Computed values

DFT-PBEsol run on tetragonal SrAl2Te4 [P4/nbm] finished: volume = 31.8 Å³/atom
DFT-r2SCAN run on triclinic CsLiCdO2 [P-1] finished: volume = 17.4 Å³/atom
DFT-PBEsol run on Mg2Ti4CN [P-3m1] finished: volume = 14.8 Å³/atom
PET-OMat-S (machine-learned potential) run on MgAg8In2 [C2/m] finished: volume = 18.8 Å³/atom